Calculated properties

DD-PBE0 on r2SCAN geometries predicts that an extra Ga atom in hydrogenated amorphous silicon carbide (SiC:H) with 42% H (mean over cells' lowest sites) (remark: not checked against measurements; the glass is a bond-switching model) has a donor level (+1/0) above E_v of 2.04 eV. HISS gives Y(i) in Si (net spin 0 μB at charge +3 and 1 μB at charge +2) (remark: this method missed its lab check) a triple donor level (+3/+2) above E_v of 0.46 eV and a triple donor level (+3/+2) below E_c of 0.96 eV. G0W0@r2SCAN + r2SCAN relaxation energies gives Ti(i) in sinoite (Si2ON2) (remark: a lower state may be missing; less sure for a partly filled d or f shell; a charge may not be stable; an unsure finite-size correction; the carriers may be the host's own; the host's gap may be too narrow; the guest may have taken a host atom's site; not converged with the cell's size; not checked against measurements) a triple acceptor level (-2/-3) above E_v of 7.12 eV. DD-r2SCAN predicts that Ga(Si) in α-quartz SiO2 (in its lowest form at each charge) (remark: not checked against measurements) has a donor level (+1/0) above E_v of 1.84 eV, a pressure coefficient of the energy separation from the VBM up to the (+1/0) level of 21 meV/GPa and a shift per unit pressure of the (+1/0) trap depth measured from the conduction band edge, E_C − E_T of 108 meV/GPa.